Computed values

formula & symmetry & system & functional & remark & result \\
\hline
neutral Si atom interacting with a neutral Sn atom in vacuum & - & lowest electronic state found, head-on collision, vs. center-of-mass energy & scalar-relativistic Hartree-Fock & not checked against measurements & r$_{min}$(E = 1000 eV) 0.550 Å; r$_{min}$(E = 3000 eV) 0.3718 Å \\
diamond (carbon) & - & Hf$_{C}$ defect & r2SCAN with HSE06 band edges & - & highest stable charge state 1 e; minimum stable charge q$_{min}$ -1 e \\
Al$_2$O$_3$ (aluminum(III) oxide) & #167 & corundum phase, relaxed shear deformation on the (0001) plane in the [1$\bar{1}$00] direction & RPBE & the same calculation in r2SCAN missed its lab check & theoretical strength in shear τ$_{th}$ (first local maximum of the Cauchy stress) 12.9 GPa \\
a-Si$_2$N$_2$O slab carrying 1.7 NH$_2$, 3.4 OH and 3.4 NH per nm² of surface & - & etch step (*NH)(*O)SiF2 + HF(g) → (*O)SiF3···*NH2 (HF adding across the Si-N back bond; once the site has reacted with 1 HF), initial-state bond distances at the Si site: 1.58 and 1.60 Å to F, 1.62 Å to O, 1.68 Å to N, surface cell of 1.18 nm² & transition-state theory on rev-vdW-DF2//r2SCAN+rVV10 & r2SCAN+rVV10 missed its lab check on barriers; a higher saddle may lie on the way; its edge-sharing tetrahedra may be unusually reactive; one patch of a glass that a learned potential made; one site of one small amorphous model; the surface is metastable, as it has a lower form & base-10 logarithm of the reaction rate in s⁻¹ per unoccupied site, starting from the gaseous reactant at 1 Torr and 250 °C -1.5; base-10 logarithm of the reaction rate in s⁻¹ per unoccupied site, starting from the gaseous reactant at 1 Torr and 600 °C -0.1; log10 of the elementary-step rate constant in s⁻¹ from the adsorbed state at T = 25 °C -6.7; log10 of the elementary-step rate constant in s⁻¹ from the adsorbed state at T = 250 °C 1.2; log10 of the elementary-step rate constant in s⁻¹ from the adsorbed state at T = 600 °C 5.4 \\
gas-phase reaction SnCl4 + H2S → SnCl3(SH) + HCl & - & - & PBE0-D3(BJ) & not checked against measurements & ΔH$_{rxn}$ at 298 K 14.0 kJ/mol; ΔS(298 K, 1 bar) for the reaction 18 J/(mol K) \\
V_O–2H complex near the interface of a-Al$_2$O$_3$ on a-InGa$_3$Zn$_2$O$_8$ & - & 5.2 Å from interface 1 on the amorphous Al$_2$O$_3$ side & hybrid DFT (HSE06) & one site in one model; not checked against measurements & energy released on binding 2 free H atoms at constant charge +1 3.68 eV; energy released on binding 2 free H atoms at constant charge 0 5.27 eV \\
clean Ru(0001) & - & reaction Hf(OtBu)4 → C16H35HfO4* + H* (by C-H scission; Hf(OtBu)4 = tetrakis(tert-butoxo)hafnium) at a full inhibitor layer of acetylacetone (enol) (bound by Hacac → C5H7O2* + ½ H2; 2.5 per nm²), less one molecule per cell,, A = 1.57 nm², P = 10 Pa & transition-state theory on r2SCAN+rVV10 & not checked against measurements; assumes that the H is carried off; with estimated vibrations & lg(r$_{net}$ / s⁻¹) per site, competing pathways excluded, T = 150 °C -0.6; lg(r$_{net}$ / s⁻¹) per site, competing pathways excluded, T = 250 °C -1.6; lg(r$_{net}$ / s⁻¹) per site, competing pathways excluded, T = 350 °C -2.2 \\
conversion of [Ta(C$_4$H$_4$O$_6$)(OH)$_3$(H$_2$O)] to [Ta(C$_4$H$_3$O$_6$)(OH)$_3$]⁻ in water by H⁺ dissociation coupled with H$_2$O elimination & - & ligand, in any protonation state: L-tartrate & PBE0-D3(BJ)/SMD//B3LYP-D4 with no outer waters and a literature proton hydration energy & the same calculation in ωB97M-V/SMD missed its lab check; the method's mean absolute error on like measurements is 4.1 log units & ionisation constant pKa at 25 °C 1.1 \\
amorphous InGaZnO$_4$ (a-InGaZnO$_4$) & - & In atom (bonded to 5 O; 3.04 Å from the defect) at interstitial H (charge +1; as a hydroxyl; nearest metals Ga at 2.3 Å, In at 2.7 Å, In at 2.8 Å, Ga at 2.8 Å and In at 3.0 Å) & DFT (r2SCAN) & not checked against measurements; a learned potential made the glass; without the cell's charged background, about 0.2 eV higher per unit of positive charge; with the core hole its sign may differ & initial-state contribution to the In 1s binding energy shift from the average over In atoms in the defect-free film 0.34 eV; initial-state ΔBE(In 1s) vs. the same atom without the defect 0.19 eV \\
silylation channel of the gas-phase ScBr$_3$ + Si$_2$H$_6$ reaction leading to Sc(SiH$_3$)Br$_2$ + SiH$_3$Br & - & - & PW6B95-D3(BJ)//ωB97X-D3(BJ) & not checked against measurements; the saddle lies below the separated products & ΔH‡ (298 K, singlet path, vs. separated reactants) 83.4 kJ/mol \\
H interstitial in amorphous Ga-Zn-O (Ga:Zn = 5:1) & - & OH species in charge state -1, O–Ga bond length 1.88 Å, O–Zn bond length 2.20 Å, nonbonded H···O 2.08 Å to the next O & DFT (r2SCAN) & a learned potential made the glass; this method's wavenumbers just missed their lab check & ν_O-H (harmonic) 3750 cm^-1; O–H distance 0.964 Å; q$_{Bader}$(H) 0.59 e \\
HfSi$_2$ (hafnium disilicide) & #63 & Hf$_{i}$ defect & DFT-PBEsol & not checked against measurements; its lowest form is Hf on Si's site plus Si interstitial & effective defect formation energy in the stoichiometric compound at 300 °C 6.19 eV; binding energy E$_b$ (Hf on Si's site and Si interstitial, positive = bound) 0.60 eV \\
TiAl3 & I4/mmm & interstitial N, most stable site, N next to 4 Al and 2 Ti, N taken from N2 gas & PBEsol on rescaled r2SCAN geometries & not checked against measurements & solution energy without ZPE correction -1.09 eV; solution energy including r2SCAN zero-point energy -1.08 eV \\
the gas-phase reaction Al(CH3CH(CH2)CH3)2I → Al(CH3CH(CH2)CH3)I + CH3CH(CH2)CH3 & - & - & rev-vdW-DF2//PBE0-D3(BJ) & not checked against measurements & Δ$_r$H(298 K) 300.0 kJ/mol \\
4H-carborundum & - & O$_{C}$-V$_{Si}$ complex, 4H polytype, charge -1, spin 1/2, on the hexagonal site of C and the quasi-cubic site of Si, about C1 symmetry, nucleus: Si with 4 C at 1.83 to 1.91 Å, 1.83 Å from the atom with the most spin & DD-PBE0 on HSE06 geometries & - & Voronoi spin population of the atom 0.005 electrons \\
reaction MoCpN* → MoN* + (Cp)* on Mo(111) & - & - & optB88-vdW//rev-vdW-DF2 & the same calculation in rev-vdW-DF2 missed its lab check; DFT didn't follow the whole path & reaction barrier measured from the adsorbed reactant 0.95 eV \\